Simulation summary

Within r2SCAN+rVV10, monolayer In2S3 in the α-In2Se3 structure (in a form with sixfold metals and the middle anion centred (AbCaB), on its own relaxed lattice) (remark: not checked against measurements) is found to have a ΔE relative to the polar phase of -20.46 meV per 5-atom cell.